Within r²SCAN, polar orthorhombic (Pca21) Hf0.5Zr0.5O2 ((101) film at +1% biaxial strain, one quasi-random Hf16Zr16O64 cell, uniform polarization reversal with the polar and spacer layers swapping roles) (remark: the same calculation in r2SCAN+rVV10 missed its lab check; another path to the same state is lower; real films switch at far lower fields) is found to have a homogeneous-switching coercive field from the path's steepest slope, forward of 13.9 MV/cm and a backward-switching intrinsic Ec, from the steepest gradient of the energy–polarization path of 13.5 MV/cm. Ca-doped wurtzite ZnO with Ca on 8.33% of cation sites ((0001) film, -1% biaxial strain, Zn44Ca4O48 SQS cell, homogeneous polarization switching via the h-BN-like structure) was studied in GGA-PBEsol (remark: the same calculation in r2SCAN+rVV10 missed its lab check; real films switch at far lower fields), where its homogeneous-switching coercive field from the path's steepest slope, forward equals 31.4 MV/cm and its backward-switching intrinsic Ec, from the steepest gradient of the energy–polarization path equals 31.5 MV/cm. wurtzite Al0.75Sc0.25N with Zn on 2.08% of the cation sites and Zr on 2.08% of the cation sites (stress-free, one quasi-random Al34Sc12ZrZnN48 cell, uniform polarization reversal through the layered hexagonal structure) was studied in LDA (remark: the same calculation in r2SCAN+rVV10 missed its lab check; real films switch at far lower fields), where its homogeneous-switching coercive field from the path's steepest slope, forward equals 12.3 MV/cm and its backward-switching intrinsic Ec, from the steepest gradient of the energy–polarization path equals 11.5 MV/cm. Within r²SCAN+rVV10, magnesium-doped Hf0.5Zr0.5O2 in the polar Pca2_1 phase, Mg on 6.25% of cation sites with compensating V_O on 3.12% of O sites ((111) film, -2% biaxial strain, Hf15Zr15Mg2O62 SQS cell, homogeneous polarization switching via Pbcm with O crossing the cation planes) (remark: this method missed its lab check; real films switch at far lower fields) is found to have a homogeneous-switching coercive field from the path's steepest slope, forward of 20.9 MV/cm and a backward-switching intrinsic Ec, from the steepest gradient of the energy–polarization path of 15.2 MV/cm. Within r²SCAN+rVV10, yttrium-doped HfO2 in the polar Pca2_1 phase, Y on 12.5% of cation sites with compensating V_O on 3.12% of O sites ((111) film, 0% biaxial strain, Hf28Y4O62 SQS cell, homogeneous polarization switching via Pbcm with O crossing the cation planes) (remark: this method missed its lab check; real films switch at far lower fields) is found to have a homogeneous-switching coercive field from the path's steepest slope, forward of 23.6 MV/cm and a backward-switching intrinsic Ec, from the steepest gradient of the energy–polarization path of 29.6 MV/cm. the polar Pca2₁ phase of HfO2 with 6.25 cat.% Sr and 12.5 cat.% Ta (zero stress, single Hf26Ta4Sr2O64 SQS, homogeneous polarization switching via Pbcm, O ions crossing the cation planes) was studied in GGA-PBEsol (remark: the same calculation in r2SCAN+rVV10 missed its lab check; real films switch at far lower fields), where its homogeneous-switching coercive field from the path's steepest slope, forward equals 19.6 MV/cm and its backward-switching intrinsic Ec, from the steepest gradient of the energy–polarization path equals 16.1 MV/cm. Ca-doped wurtzite ZnO with Ca on 25% of cation sites ((0001) film, -1% biaxial strain, Zn36Ca12O48 SQS cell, homogeneous polarization switching via the h-BN-like structure) was studied in LDA (remark: the same calculation in r2SCAN+rVV10 missed its lab check; real films switch at far lower fields), where its homogeneous-switching coercive field from the path's steepest slope, forward equals 47.7 MV/cm and its backward-switching intrinsic Ec, from the steepest gradient of the energy–polarization path equals 47.0 MV/cm. Within GGA-PBEsol, AlN (wurtzite, overall cation-site occupancy: Mg 25%, Zr 25%, dopants in full columns along c) (stress-free Al24Mg12Zr12N48 supercell, coherent polarization reversal via the layered hexagonal structure) (remark: the same calculation in r2SCAN+rVV10 missed its lab check; real films switch at far lower fields) is found to have a homogeneous-switching coercive field from the path's steepest slope, forward of 7.6 MV/cm and a backward-switching intrinsic Ec, from the steepest gradient of the energy–polarization path of 7.7 MV/cm. Within GGA-PBEsol, polar orthorhombic (space group No. 29) Hf0.5Zr0.5O2 with La on 6.25% of cation sites, compensating V_O on 1.56% and uncompensated V_O on 1.56% of O sites (mechanically free, single SQS configuration Hf15Zr15La2O62, uniform polarization flip, spacer layers turn polar and polar layers turn into spacers) (remark: the same calculation in r2SCAN+rVV10 missed its lab check; real films switch at far lower fields) is found to have a homogeneous-switching coercive field from the path's steepest slope, forward of 8.5 MV/cm and a backward-switching intrinsic Ec, from the steepest gradient of the energy–polarization path of 6.0 MV/cm. strontium-doped HfO2 in the polar Pca2_1 phase, Sr on 6.25% of cation sites with compensating V_O on 3.12% of O sites (uniform switching with polar-spacer interchange, (001) film, ε_biax = 0%, one quasirandom Hf30Sr2O62 cell) was studied in r²SCAN+rVV10 (remark: this method missed its lab check; real films switch at far lower fields), where its homogeneous-switching coercive field from the path's steepest slope, forward equals 9.2 MV/cm and its backward-switching intrinsic Ec, from the steepest gradient of the energy–polarization path equals 5.8 MV/cm. Sn-doped polar orthorhombic HfO2 (Pca2₁) with Sn on 6.25% of cation sites ((001) film, +2% biaxial strain, Hf30Sn2O64 SQS cell, homogeneous polarization switching via Pbcm with O crossing the cation planes) was studied in LDA (remark: the same calculation in r2SCAN+rVV10 missed its lab check; real films switch at far lower fields), where its homogeneous-switching coercive field from the path's steepest slope, forward equals 16.4 MV/cm and its backward-switching intrinsic Ec, from the steepest gradient of the energy–polarization path equals 16.4 MV/cm. Within LDA, the polar Pca2₁ phase of HfO2 with 3.12 cat.% Mg and 6.25 cat.% Ta (stress-free, single Hf29Ta2MgO64 special quasirandom structure, collective polarization reversal through the nonpolar tetragonal intermediate) (remark: the same calculation in r2SCAN+rVV10 missed its lab check; real films switch at far lower fields) is found to have a homogeneous-switching coercive field from the path's steepest slope, forward of 17.1 MV/cm and a backward-switching intrinsic Ec, from the steepest gradient of the energy–polarization path of 18.2 MV/cm. Sc,F-codoped polar orthorhombic Hf0.5Zr0.5O2 (Pca2₁) with Sc on 3.12% of cation sites and F on 1.56% of anion sites (zero stress, single Zr16Hf15ScO63F SQS, homogeneous polarization switching via Pbcm, O ions crossing the cation planes) was studied in GGA-PBEsol (remark: the same calculation in r2SCAN+rVV10 missed its lab check; real films switch at far lower fields), where its homogeneous-switching coercive field from the path's steepest slope, forward equals 15.7 MV/cm and its backward-switching intrinsic Ec, from the steepest gradient of the energy–polarization path equals 15.6 MV/cm. Within LDA, polar orthorhombic (Pca21) ZrO2 with Y on 9.38% of the cation sites and V on 9.38% of the cation sites (stress-free, one quasi-random Zr26Y3V3O64 cell, uniform polarization reversal through the tetragonal structure) (remark: the same calculation in r2SCAN+rVV10 missed its lab check; the polar phase is strongly distorted; real films switch at far lower fields) is found to have a homogeneous-switching coercive field from the path's steepest slope, forward of 9.9 MV/cm and a backward-switching intrinsic Ec, from the steepest gradient of the energy–polarization path of 8.5 MV/cm. the polar Pca2₁ phase of HfO2 with 3.12 cat.% Si and 3.12 cat.% Ti (mechanically free, single SQS configuration Hf30SiTiO64, uniform polarization flip, spacer layers turn polar and polar layers turn into spacers) was studied in GGA-PBEsol (remark: the same calculation in r2SCAN+rVV10 missed its lab check; real films switch at far lower fields), where its homogeneous-switching coercive field from the path's steepest slope, forward equals 11.2 MV/cm and its backward-switching intrinsic Ec, from the steepest gradient of the energy–polarization path equals 10.2 MV/cm. Within r²SCAN+rVV10, polar orthorhombic (Pca21) Hf0.5Zr0.5O2 with Sr on 3.12% of the cation sites and compensating vacancies on 1.56% of the O sites ((111) film at +1% biaxial strain, one quasi-random Zr16Hf15SrO63 cell, uniform polarization reversal with the polar and spacer layers swapping roles) (remark: this method missed its lab check; real films switch at far lower fields) is found to have a homogeneous-switching coercive field from the path's steepest slope, forward of 10.6 MV/cm and a backward-switching intrinsic Ec, from the steepest gradient of the energy–polarization path of 10.3 MV/cm. wurtzite GaN co-doped with Be (16.7% of cation sites) and Ge (16.7% of cation sites) (stress-free, one Ga32Be8Ge8N48 SQS, homogeneous ferroelectric reversal along the path through the layered-hexagonal nonpolar reference) was studied in GGA-PBEsol (remark: the same calculation in r2SCAN+rVV10 missed its lab check; real films switch at far lower fields), where its homogeneous-switching coercive field from the path's steepest slope, forward equals 36.4 MV/cm and its backward-switching intrinsic Ec, from the steepest gradient of the energy–polarization path equals 36.7 MV/cm. Within r²SCAN+rVV10, wurtzite AlN with Mg on 8.33% of the cation sites and Hf on 8.33% of the cation sites ((0001) film at -1% biaxial strain, one quasi-random Al40Mg4Hf4N48 cell, uniform polarization reversal through the layered hexagonal structure) (remark: this method missed its lab check; real films switch at far lower fields) is found to have a homogeneous-switching coercive field from the path's steepest slope, forward of 33.9 MV/cm and a backward-switching intrinsic Ec, from the steepest gradient of the energy–polarization path of 32.9 MV/cm. Within LDA, Y,F-codoped polar orthorhombic Hf0.5Zr0.5O2 (Pca2₁) with Y on 3.12% of cation sites and F on 1.56% of anion sites (zero stress, single Zr16Hf15YO63F SQS, homogeneous polarization switching via Pbcm, O ions crossing the cation planes) (remark: the same calculation in r2SCAN+rVV10 missed its lab check; real films switch at far lower fields) is found to have a homogeneous-switching coercive field from the path's steepest slope, forward of 16.1 MV/cm and a backward-switching intrinsic Ec, from the steepest gradient of the energy–polarization path of 16.1 MV/cm. Within r²SCAN+rVV10, Mg-doped wurtzite BeO with Mg on 41.7% of cation sites (stress-free, one Be28Mg20O48 SQS, homogeneous ferroelectric reversal along the path through the layered-hexagonal nonpolar reference) (remark: this method missed its lab check; real films switch at far lower fields) is found to have a homogeneous-switching coercive field from the path's steepest slope, forward of 32.6 MV/cm and a backward-switching intrinsic Ec, from the steepest gradient of the energy–polarization path of 38.3 MV/cm. the polar Pca2₁ phase of Hf0.5Zr0.5O2 with 6.25 cat.% Ge and 6.25 cat.% Ce (zero stress, single Hf14Zr14Ge2Ce2O64 SQS, homogeneous polarization switching via Pbcm, O ions crossing the cation planes) was studied in LDA (remark: the same calculation in r2SCAN+rVV10 missed its lab check; real films switch at far lower fields), where its homogeneous-switching coercive field from the path's steepest slope, forward equals 17.0 MV/cm and its backward-switching intrinsic Ec, from the steepest gradient of the energy–polarization path equals 16.8 MV/cm. Within GGA-PBEsol, polar orthorhombic (Pca21) Hf0.5Zr0.5O2 with Gd on 12.5% of the cation sites and F on 6.25% of the anion sites (stress-free, one quasi-random Hf14Zr14Gd4O60F4 cell, uniform polarization reversal with oxygen crossing the cation planes, through Pbcm) (remark: the same calculation in r2SCAN+rVV10 missed its lab check; real films switch at far lower fields) is found to have a homogeneous-switching coercive field from the path's steepest slope, forward of 15.9 MV/cm and a backward-switching intrinsic Ec, from the steepest gradient of the energy–polarization path of 15.0 MV/cm. Within LDA, the polar Pca2₁ phase of ZrO2 with 3.12 cat.% Sr and 6.25 cat.% Nb (zero stress, single Zr29Nb2SrO64 SQS, homogeneous polarization switching via Pbcm, O ions crossing the cation planes) (remark: the same calculation in r2SCAN+rVV10 missed its lab check; real films switch at far lower fields) is found to have a homogeneous-switching coercive field from the path's steepest slope, forward of 15.1 MV/cm and a backward-switching intrinsic Ec, from the steepest gradient of the energy–polarization path of 15.4 MV/cm. erbium-doped Hf0.5Zr0.5O2 in the polar Pca2_1 phase, Er on 6.25% of cation sites with compensating V_O on 1.56% of O sites ((111) film, -2% biaxial strain, Hf15Zr15Er2O63 SQS cell, homogeneous polarization switching via Pbcm with O crossing the cation planes) was studied in GGA-PBEsol (remark: the same calculation in r2SCAN+rVV10 missed its lab check; real films switch at far lower fields), where its homogeneous-switching coercive field from the path's steepest slope, forward equals 16.4 MV/cm and its backward-switching intrinsic Ec, from the steepest gradient of the energy–polarization path equals 15.1 MV/cm. lanthanum-doped HfO2 in the polar Pca2_1 phase, La on 6.25% of cation sites with compensating V_O on 1.56% of O sites ((001) film, 0% biaxial strain, Hf30La2O63 SQS cell, homogeneous polarization switching via Pbcm with O crossing the cation planes) was studied in r²SCAN+rVV10 (remark: this method missed its lab check; real films switch at far lower fields), where its homogeneous-switching coercive field from the path's steepest slope, forward equals 17.9 MV/cm and its backward-switching intrinsic Ec, from the steepest gradient of the energy–polarization path equals 17.5 MV/cm. Within r²SCAN+rVV10, wurtzite AlN co-doped with Mg (16.7% of cation sites) and Si (16.7% of cation sites) ((0001) film, +1% biaxial strain, Al32Mg8Si8N48 SQS cell, homogeneous polarization switching via the h-BN-like structure) (remark: this method missed its lab check; real films switch at far lower fields) is found to have a homogeneous-switching coercive field from the path's steepest slope, forward of 35.2 MV/cm and a backward-switching intrinsic Ec, from the steepest gradient of the energy–polarization path of 35.4 MV/cm.